Computed values

1. Pd$_6$TeSe$_5$ (space group R32, no. 155): AM05 (remark: doubtful: it includes the strain energy of another functional's geometry) ΔH$_{mix}$ relative to PdSe (P63/mmc) and PdTe (P63/mmc) 7.976 meV atom⁻¹